DFT results

Crystal & Space group & Case & Theory & Remark & Result & measured \\
\hline
Pd-Ag compound Pd$_{3}$Ag & No. 221 & biaxial ε$_{∥}$ = -0.75%, (001) plane & EAM (force field) & - & lowest optical phonon at the zone centre (negative if imaginary) 123.9 cm⁻¹ & - \\
SiO2 & Pbca & - & r²SCAN & - & lowest optical phonon at the zone centre (negative if imaginary) 213.6 cm⁻¹; mean electronic relative permittivity 3.205; long-wavelength refractive index (mean over directions) 1.790 & SiO2 (amorphous): electronic permittivity = 2.098 (extrapolated from visible refractive index, refractive index dispersion); SiO2 (quartz, P3121): refractive index = 1.55 (average index) \\
phosphorus trichloride & No. 2 & - & rVV10 & - & lowest optical phonon at the zone centre (negative if imaginary) 27.77 cm⁻¹ & - \\
rubidium cerium sulfide (RbCeS$_{2}$) & No. 166 & +2.4% [1$\bar{1}$00] uniaxial strain, lateral dimensions fixed & MACE-MPA-0 (machine-learned potential) & - & lowest optical phonon at the zone centre (negative if imaginary) 60.57 cm⁻¹ & - \\
lanthanum oxide (La$_{4}$O) & No. 221 & - & PET-OMAD-S (machine-learned potential) & - & lowest optical phonon at the zone centre (negative if imaginary) 37.87 cm⁻¹ & - \\
Au-Ag-Zn compound Au$_{2}$AgZn & No. 123 & under 12 GPa & HISS & - & lowest optical phonon at the zone centre (negative if imaginary) 82.85 cm⁻¹ & - \\
magnesium cadmium telluride (MgCdTe$_{2}$) & No. 115 & biaxial ε$_{∥}$ = +1.5%, (001) plane & r²SCAN & - & lowest optical phonon at the zone centre (negative if imaginary) 48.49 cm⁻¹; mean lattice thermal conductivity at 300 K 6.626 W/(m K); lattice thermal conductivity across the c axis at 300 K 6.975 W/(m K); lattice thermal conductivity along the c axis at 300 K 5.927 W/(m K); mean lattice thermal conductivity at 300 K with a single isotope of each element 6.811 W/(m K) & - \\
sodium magnesium titanium selenide (Na$_{2}$MgTiSe$_{4}$) & No. 82 & under 1 GPa & GGA-PBEsol & doubtful: it relaxed to a cell whose proportions differ from the given one's by over 8% & lowest optical phonon at the zone centre (negative if imaginary) 43.35 cm⁻¹ & - \\